Calculated properties

- CdI2-type hafnium(IV) telluride, substitutional zinc on the hafnium site (ZnHf), 1 in 9: r²SCAN+rVV10 substitution energy 3.26 eV
- Sr2RhAuN in P4/mmm: r²SCAN stiffness matrix element C33 292.5 GPa, stiffness matrix element C44 24.36 GPa, ν_H 0.286, speed of sound (longitudinal, polycrystalline) 4.093 km/s, polycrystalline shear wave velocity 2.240 km/s, Debye temperature from elastic wave velocities 265.8 K
- orthorhombic Ag₃Ca₄Co₂CuO₄S₄ in C222, orthorhombic: PBEsol theoretical density 5.360 g/cc, nearest-neighbor distance averaged over all atoms 2.326 angstrom, lattice parameter along the a axis 5.401 angstrom, cell parameter along the b axis 18.21 angstrom, c-axis lattice parameter 5.401 angstrom, average bond length from Cu to its 8 closest atoms 2.624 angstrom
- monoclinic B₃Nb₂VZr in Cm, monoclinic: HSE06 K_0 182 GPa
- monoclinic ordered Hg₀.₅Zn₀.₅S₀.₂₅Te₀.₇₅(010) surface in Cm, monoclinic, 8.7 Å film: HSE06 ionization potential 5.82 eV
- tetragonal ordered RuGe₀.₅Sn₀.₅ in P4/mmm, tetragonal: PBEsol D(E) averaged from about 0.2 eV below to about 0.2 eV above E_F 0.233 states/eV per atom, average electron speed at the Fermi level 5.802 10⁵ m/s
- Ti2Pd3Te8Se2 in P3m1: MN15-L D(E) averaged from about 0.4 eV below to about 0.4 eV above E_F 0.552 states/eV per atom
- rhombohedral C₄Ta₃Ti(112̄0) surface in R3̄m, rhombohedral, 6.2 Å film: HISS vacuum work function 4.23 eV
- triclinic AgAl₂CuS₃Te in P1, triclinic: PET-MAD-S 1.6 (machine-learned potential) polycrystalline shear wave velocity 2.412 km/s, Debye temperature from elastic wave velocities 288.2 K
- trigonal CaSn₂Te₃(112̄0) surface in P3̄m1, trigonal, 8.9 Å film: PBEsol ionization potential 4.46 eV
- Na2LaSbS4 in P2/m: HSE06 formation energy -1.35 eV/atom
- tetragonal BiMoTi₂ in P4/mmm, tetragonal: HSE06 D(E) averaged from about 0.4 eV below to about 0.4 eV above E_F 0.497 states/eV per atom
- orthorhombic Cu₄In₃Sn in Pmm2, orthorhombic, neutral antisite indium on the tin sublattice (InSn), 32-atom cell: MS-PBEl D(E) averaged from about 0.4 eV below to about 0.4 eV above E_F 0.308 states/eV per atom
- kesterite CZGeS in I4̄, tetragonal, substitutional indium on the germanium site (InGe), 1 in 4: r²SCAN lattice parameter along the a axis 5.316 angstrom, c-axis lattice parameter 10.67 angstrom, mean dopant–neighbour distance over the 4 closest atoms 2.448 angstrom, relative change in volume per atom 1.735 %
- tetragonal MgNbZn₂ in P4/mmm, tetragonal, neutral antisite magnesium on the niobium sublattice (MgNb), 32-atom cell, from the pure elements: r²SCAN E_form 0.45 eV
- wolframite-type GaTaO4 in P2/c, Pt substituting for Ga, 1 in 4: LMBJ total magnetization of the cell 1 μ_B, largest local spin magnetic moment μ_spin 0.637 μ_B
- hexagonal Rh₃W in P6₃/mmc, hexagonal: vdW-DF3-opt1 D(E) averaged from about 0.4 eV below to about 0.4 eV above E_F 0.716 states/eV per atom
- monoclinic ordered GeSn₀.₅Si₀.₅C₃ in Cm, monoclinic: r²SCAN D(E) averaged from about 0.4 eV below to about 0.4 eV above E_F 0.180 states/eV per atom
- orthorhombic CuFePd₃(001) surface in Cmcm, orthorhombic, 7.7 Å film: GAM vacuum work function 4.51 eV
- rocksaline MgMoN₂, substitutional sodium on the molybdenum site (NaMo), 1 in 8: r²SCAN (remark: doubtful: the moment doesn't fit the electron count, so bands are partly filled on this k-mesh) total magnetization of the cell 1.344 μ_B, largest local spin magnetic moment μ_spin 0.235 μ_B
- rhombohedral Al₆C₃N₂ in R3̄m, rhombohedral, substitutional phosphorus on the carbon site (PC) (4-fold site), 1 in 12: r²SCAN substitution energy 1.59 eV
- trigonal ordered PdTe₁.₂₅S₀.₇₅ in P3m1, trigonal, neutral antisite tellurium on the sulfur sublattice (TeS) (site 3 of 3), 36-atom cell, from the pure elements: SCAN+rVV10 (remark: doubtful: it includes the strain energy of another functional's geometry) E_form -0.59 eV
- cubic trihafnium tetranitride, substitutional manganese on the hafnium site (MnHf), 8.33% Mn: PBEsol (remark: doubtful: the moment doesn't fit the electron count, so bands are partly filled on this k-mesh) total magnetization of the cell 3.222 μ_B, largest local spin magnetic moment μ_spin 3.005 μ_B
- cubic IrNiO₆Ra₂ in Fm3̄m, cubic: HSE06 computed largest energy gap near the Fermi level 1.458 eV, computed electronic gap between occupied and empty levels 1.458 eV, largest local spin magnetic moment μ_spin 1.797 μ_B